Calculations on the reaction [C2H3O2]* + Ru(dmbd)(CO)3 → [C2H3O2]Ru(dmbd)(CO)2* + CO (Ru(dmbd)(CO)3 = tricarbonyl(2,3-dimethylbutadiene)ruthenium) at a full inhibitor layer of acetic acid (bound by AcOH + OH* → C2H3O2* + H2O; 3.4 per nm²), less one molecule per cell, on amorphous SiO$_{2}$ surface bearing 4.1 OH groups per nm² (in-plane cell area 1.45 nm²) with r²SCAN+rVV10 (remark: an unconfirmed saddle; one patch of a glass that a learned potential made; the slab has a lower form) yield a q$_{Bader}$ of the reacting O atom at the transition state of -1.24 e, a q$_{Bader}$ of the reacting Ru atom at the transition state of 0.89 e and a q$_{Bader}$ of the reacting C atom at the transition state of 1.08 e.